At the r²SCAN level, monoclinic SrInRhO4 (P2_1/m, no. 11) shows a net magnetic moment of 0.00 μB/atom.
At the r²SCAN level, monoclinic CaFeIn3O4 (C2/m, no. 12) (remark: the magnetic order is undecided) shows a net magnetic moment of 0.31 μB/atom.
At the r2SCAN+U level, monoclinic YNi2F7 (P2_1/c, no. 14) shows a net magnetic moment of 0.00 μB/atom.
According to r2SCAN+U, hexagonal CuHfO3 (P6_3/mmc, no. 194) has a net magnetic moment of 0.00 μB/atom.